Compound & Symmetry & System & Functional & Remark & Result \\
\hline
gaseous Hf(MeCp)Et3 & - & - & PBE0-D3(BJ) & - & shortest center-to-ligand Hf-C distance 2.223 angstrom; longest Hf-C bond length, centre to ligand 2.511 angstrom; intrinsic atomic orbital partial charge on the central hafnium 1.43 e; QTAIM charge on the central Hf 2.24 e \\
clean α-Al2O3(0001) & - & surface Al atom (bonded to 3 O, and to Ru of the adsorbate; 0.5 Å above the adsorbate-free surface's top heavy atom) beside intact adsorbed Ru(EtCp)2, at a coverage of 0.73/nm² & HSE06 ΔSCF on r2SCAN+rVV10 geometries & its lab check passed, but had no case like this & Al 2p3/2 CLS relative to the substrate component -0.27 eV \\
BO* → B* + O* on Si-terminated TiSi2(111) in the C54 structure & - & - & rev-vdW-DF2 & not checked against measurements; the surface itself rearranges & reaction energy relative to isolated adsorbed species, without coadsorbate interactions -0.36 eV \\
amorphous SiO2 with a surface OH concentration of 4.1 per nm² & - & reaction O-SiH2I* + H2O → O-SiH2(OH)* + HI (co-reactant's ligand exchange; following O-H* + SiH2I2 → O-SiH2I* + HI; the grafted Si is bonded to one O of the surface), in-plane supercell area 1.45 nm² & transition-state theory on ωB97M-V//r2SCAN+rVV10 with a CCSD(T) cluster correction & r2SCAN+rVV10 missed its lab check on barriers; one patch of a glass that a learned potential made & log10[k(300 °C)/s⁻¹], starting from the adsorbed state 4.3; log10[k(400 °C)/s⁻¹], starting from the adsorbed state 5.3 \\
gas-phase dissociative electron attachment e⁻ + GeCp(OH) → Ge(OH)⁻ + Cp & - & - & r2SCAN-D4//ωB97X-D3(BJ) & not checked against measurements & thermochemical threshold at 0 K 2.01 eV \\
O/Al(111) with 3.6 O atoms nm⁻² adsorbed on the originally clean surface & - & reaction 1/2 O2(g) → O(surface), 0.83 nm² slab cell & RPBE//r2SCAN+rVV10 & r2SCAN+rVV10 missed its lab check & mean reaction energy between zero coverage and this coverage -4.03 eV; ΔEr averaged over the coverage interval starting at 1.2 nm⁻² and ending at this coverage -4.12 eV \\
the reaction CH3NH* → CH2NH* + H* on Si-terminated CoSi2(111) & - & - & harmonic transition-state theory on r2SCAN+rVV10//rev-vdW-DF2 & the same calculation in rev-vdW-DF2 missed its lab check on barriers & log10 of the forward rate coefficient in s⁻¹ at 200 °C -1.7; log10 of the forward rate coefficient in s⁻¹ at 300 °C 0.9; log10 of the forward rate coefficient in s⁻¹ at 400 °C 2.8; log10(k_rev/s⁻¹) at 300 °C, per site at unit coverages 3.6 \\
amorphous indium gallium zinc oxide with an atomic ratio of In:Ga:Zn = 2:2:1 & - & O atom (bonded to 2 In, 1 Ga and 1 Zn; 3.28 Å from the defect) at interstitial H (charge -1; as a hydroxyl; nearest metals Ga at 2.3 Å, In at 2.5 Å, In at 2.7 Å, In at 2.9 Å and Zn at 3.2 Å) & r²SCAN & such values missed their lab check; a learned potential made the glass; metals trap two of the electrons, and in HSE06 such forms are almost never as stable as charge +1 & oxygen-17 quadrupolar coupling C_Q 3.57 MHz; asymmetry parameter of the nuclear quadrupole interaction 0.81 \\
4-layer stack of BN in Ab Bc Cb Bc stacking & - & site letters run upward through the stack, cations lowercase and anions uppercase & DFT-LDA & not checked against measurements & unit-cell parameter frozen at the single-layer value 2.489 angstrom; electrostatic potential jump from the vacuum below to the vacuum above 150.4 mV; out-of-plane 2D polarization (positive upward) 1.332 pC/m \\
InGaZnO4 (indium gallium zinc oxide) & P2/m & nitrogen–aluminum complex (NO–AlGa), Ga and Zn ordered in rows, charge +2, spin 1/2, on the O site with 2 Ga and 2 Zn at a mean 1.99 Å, about Cs symmetry, nucleus: Zn with 3 O at 1.97 to 1.98 Å and 1 N at 2.12 Å, 2.12 Å from the atom with the most spin, mean of 2 alike & HSE & the isotropic part lacks core polarization & ⁶⁷Zn principal hyperfine coupling constant (smallest in magnitude) 13.6 MHz; zinc-67 hyperfine interaction along the principal axis of intermediate coupling strength 14.6 MHz; ⁶⁷Zn HFC tensor eigenvalue of greatest magnitude 28.0 MHz \\
two H at a single O vacancy site in amorphous In Ga Zn oxide with In, Ga and Zn in the atomic ratio 3:2:1 & - & mean across sites & HSE06 (relaxed in HSE06) + transition-state theory with r2SCAN prefactors & a learned potential made the glass; not checked against measurements; in r2SCAN it would probably ionise first at some sites; a larger cell would probably lower r2SCAN's barrier at some sites & log10 of the lowest-barrier reaction rate (per second) from two H on metals to H2 at 100 °C in charge state 0 -4.7; log10 of the lowest-barrier reaction rate (per second) from two H on metals to H2 at 250 °C in charge state 0 0.3; log10 of the lowest-barrier reaction rate (per second) from two H on metals to H2 at 400 °C in charge state 0 3.1 \\
the aqueous equilibrium [Ce(OH)(H2O)7]²⁺ ⇌ [Ce(OH)2(H2O)5]⁺ + H2O + H⁺ & - & - & ωB97M-V/SMD//B3LYP-D4 with no outer waters and a literature proton hydration energy & this method missed its lab check; the method's mean absolute error on like measurements is 4.1 log units & pKa value at 25 °C 9.2; ΔrG° at 25 °C 52.3 kJ/mol \\
amorphous Si2N2O terminated with 1.7 NH2, 3.4 OH and 3.4 NH groups per nm² & - & etch step (*NH)2(*O)Si(OH) + HF(g) → (*NH)2(*O)SiF + H2O(g) (HF replacing OH), Si site with initial bond lengths Si-O 1.62, 1.66 Å and Si-N 1.70, 1.73 Å, breaking the 1.62 Å bond, 1.18 nm² cell & transition-state theory on rev-vdW-DF2//r2SCAN+rVV10 & r2SCAN+rVV10 missed its lab check on barriers; its edge-sharing tetrahedra may be unusually reactive; one patch of a glass that a learned potential made; one site of one small amorphous model; the surface is metastable, as it has a lower form & decadic logarithm of the barrier-crossing frequency per vacant site in s⁻¹ from the gas at 1 Torr and 25 °C -8.3; decadic logarithm of the barrier-crossing frequency per vacant site in s⁻¹ from the gas at 1 Torr and 250 °C -3.8; decadic logarithm of the barrier-crossing frequency per vacant site in s⁻¹ from the gas at 1 Torr and 600 °C -1.3; log base 10 of the per-second reaction rate constant of the adsorbed species at 25 °C -8.0; log base 10 of the per-second reaction rate constant of the adsorbed species at 250 °C 0.7; log base 10 of the per-second reaction rate constant of the adsorbed species at 600 °C 5.3 \\
Si nitride Si-N scission by HF (SiF3-NHSi(OH)3 cluster, aqueous phase) & - & 3 extra explicit H2O, [etchant] = 1 M, associative pathway & PBE0-D3(BJ)/SMD//B3LYP-D4 & this method missed its lab check & Gibbs free energy of the third intermediate (adduct) relative to the separated reactants at 25 °C -42.2 kJ/mol; relative Gibbs energy of TS4 (Si-N bond breaking, 25 °C, separated reactants set to zero) -14.1 kJ/mol; free energy of the product complex with respect to the isolated reactants at 25 °C -67.1 kJ/mol \\
gaseous NbFCl & - & name: chlorofluoroniobium & r2SCAN-D4//ωB97X-D3(BJ) & not checked against measurements & vertical ionization potential 8.43 eV; adiabatic ionization energy (AIE) 8.16 eV; EA_vert 0.76 eV \\
second intermediate species formed when an aqueous HF2⁻ ion breaks the gallium–oxygen bond of the Ga2O3 model compound Ga(OH)2(H2O)-OGa(OH)2(H2O) & - & 3 further explicit waters, etchant at 1 mol/L, a path on which the metal first binds the new group; at this point: with the bond whole and a new group other than water on the metal & B3LYP-D4/C-PCM & - & r(Ga–O_leaving) 1.930 angstrom \\
the aqueous cleavage of the Si-N bond of Si(OH)3-NHCH3 (a cluster model of SiCN) by HF2⁻ & - & 3 further explicit waters, etchant at 1 mol/L, associative path & PBE0-D3(BJ)/SMD//B3LYP-D4 & this method missed its lab check & G(reactant complex) − G(separated reactants) at 25 °C -8.0 kJ/mol; G(TS1) − G(separated reactants) for Si–F formation at 25 °C 25.0 kJ/mol; ΔG(separated reactants → intermediate adduct) at 25 °C -27.5 kJ/mol; free energy of the second transition state (Si–N bond breaking) relative to the isolated reactants at 25 °C -16.1 kJ/mol; free energy of the product complex with respect to the isolated reactants at 25 °C -57.4 kJ/mol \\
monoclinic HfO2 & P21/c & C on O's site next to Mg on Hf's site, charge +2, on the O site with 3 Hf at 2.04 to 2.14 Å, atom: C with 2 O at 1.31 to 1.34 Å, 1 Mg at 2.34 Å and 2 Hf at 2.41 to 2.61 Å, part of the defect & PBEsol ΔSCF on r2SCAN geometries & such values missed their lab check; less sure, as charge may have moved towards the hole & ΔEB(C 1s) relative to C_i (q = +4) -3.37 eV \\
the bcc Mo(110) / 3.1 O atoms per nm² / hcp Ru(0001) junction & - & listed from the bottom up, matched at 14:15 surface cells, strained by up to 1.4%, each crystal's close-packed rows turned from the last one's by 11° & PBEsol + Landauer transport & the same calculation in r2SCAN missed its lab check on sharp joins of pure metals; an idealized interface & AR 0.931 fΩ m²; mean reflection coefficient for electrons arriving from the bottom Mo layer 50.1 %; electron reflection coefficient R (mean), top Ru side incidence 63.2 %; Landauer conductance divided by cross-sectional area 0.6087 ×10¹⁵ S/m² \\
MoSi2 (moly disilicide) & I4/mmm & freestanding NW (wire axis ∥ [100], D = 0.46 nm), 4-atom Mo2Si2 repeat unit, axial transport at 300 K & RPBE on rescaled r2SCAN geometries & not checked against measurements; functionals differ widely on its moments & ballistic conductance Gb 3.00 G₀; G_ballistic/A 1.37 ×10¹⁵ S/m²; (G_bal/A)/(G_bal/A)_bulk 12.3; conductivity relative to bulk at the same constant relaxation time 14.4 \\
elementary step CCHCHCHC* + * → CHCHC* + CHC* on Al-terminated Al3Ta(110) & - & - & r2SCAN+rVV10//rev-vdW-DF2 & the same calculation in rev-vdW-DF2 missed its lab check & activation energy from the adsorbed reactant 1.72 eV \\
clean Ru(0001) surface & - & reaction RuO4 → RuO3* + O* at a full inhibitor layer of 1,2,4-triazole (bound by triazole → C2H3N3*; 3.8 per nm²), less one molecule per cell,, A = 1.57 nm², P = 10 Pa & transition-state theory on rev-vdW-DF2//r2SCAN+rVV10 & not checked against measurements; from a constrained structure, not a true saddle; with estimated vibrations & base-10 logarithm of the reverse rate coefficient in s⁻¹ at 250 °C 9.1; log10 of the reactive sticking coefficient at 250 °C 0.0 \\
Co at the Mo(110)/TaN(0001) coincidence interface with Ta-terminated WC-type TaN & - & solute coverage 1 atom per 1.05 nm², 15:14 coincidence cell, 0.4° rotation, TaN strained 1.4% and -0.7% & r²SCAN & not checked against measurements; an idealized interface, with no sites tried inside the TaN; the host has moments that may be an artifact & surface segregation energy, substitutional solute in bulk Mo to the Mo fracture surface, negative if bound -0.49 eV \\
AlMe2(OiPr) adsorbed on bare MgO(100) & - & not dissociated, surface concentration 0.71E14 cm-2 & rev-vdW-DF2//r2SCAN+rVV10 & not checked against measurements; counts from the monomer, though the vapour can be largely dimers & binding energy to the surface (negative if bound) -2.25 eV \\
hydrogen interstitial defect in amorphous In-Ga-Zn oxide of metal composition In:Ga:Zn = 1:1:4 & - & averaged over sites, EF = CBM, ½H2 reference & HSE06 (relaxed in HSE06) & a learned potential made the glass; not checked against measurements; some of its traps are shallow in r2SCAN, and may ionise in a larger cell & charged-state formation energy (q = -1) 0.53 eV \\
decomposition of chemisorbed or physisorbed AlClF2 to surface-bound AlF2 and Cl on Al/Ni-terminated NiAl(110) & - & - & RPBE//rev-vdW-DF2 & this method puts whole depositions too far uphill & reaction energy relative to isolated adsorbed species, without coadsorbate interactions 0.56 eV \\
a single Al adatom on one layer of pseudomorphic Al on Cu(111) & - & - & RPBE & not checked against measurements; the adatom is metastable, as it's lower once it enters or rearranges the surface; it may sink or react before it hops; the adatom is partly embedded, or the surface buckles under it; the added element's arrangement is assumed & adatom–surface atom exchange barrier, Eex 0.108 eV \\
4H-carborundum & - & selenium on the carbon site (SeC), global-minimum configuration found for each charge state & r²SCAN & not checked against measurements & (+/0) level relative to the valence band maximum 2.27 eV; pressure derivative of the (+1/0) level position above the valence-band maximum 5 meV/GPa; ∂(E_CBM − ε(+1/0))/∂P -2 meV/GPa \\
Si adatom on the Si-terminated (110) surface of FeB-type TiSi & - & lowest-energy displacement pattern found for the top atoms in the termination's own unit cell & GGA-PBEsol & the same calculation in r2SCAN missed its lab check on pure metals' adatoms; uses lower magnetic states in which it wasn't relaxed; this form of the face wouldn't be stable in equilibrium & barrier height for migration along the [001] direction 0.67 eV; diffusion activation energy parallel to [001], including the defect formation energy, for the stoichiometric crystal at 300 °C 1.04 eV \\
the reaction Al(N(CH3)2)2(Me-amd)* → Al(N(CH3)2)(Me-amd)* + N(CH3)2* on Al/Ir-terminated IrAl(110) & - & Me-amd: N,N'-dimethylacetamidinate & harmonic transition-state theory on RPBE//rev-vdW-DF2 & - & log10 of the forward rate coefficient in s⁻¹ at 200 °C 7.3; log10 of the forward rate coefficient in s⁻¹ at 300 °C 8.8; log10 of the forward rate coefficient in s⁻¹ at 400 °C 9.8; log10(k_rev/s⁻¹) at 300 °C, per site at unit coverages 0.4; log10 of the reactive sticking coefficient at 300 °C -11.9 \\
NdScO3 perovskite & - & orthorhombic Pnma, fully relaxed, pseudocubic setting with a ≤ b ≤ c & r2SCAN+rVV10 & not checked against measurements; from finite fields, so perhaps 2-3% low & high-frequency dielectric constant along a 4.40; ε∞ along b 4.61; optical-frequency dielectric constant for E ∥ c 4.61 \\
Hf0.5Zr0.5O2 (polar orthorhombic Pca2₁) doped with Sb on 18.8% of the cation sublattice and charge-balanced by vacancies on 4.69% of O sites & - & zero stress, single Hf13Zr13Sb6O61 SQS, single domain, axis 1 ∥ long axis, axis 3 ∥ P (fluorite reference) & r2SCAN+rVV10 & not checked against measurements; uncertain, as one strain is very soft & piezoelectric tensor component d33 -1.4 pm/V; piezoelectric tensor component d31 -4.6 pm/V; piezoelectric tensor component d32 -2.3 pm/V; piezoelectric tensor component d15 -7.2 pm/V; piezoelectric tensor component d24 5.1 pm/V \\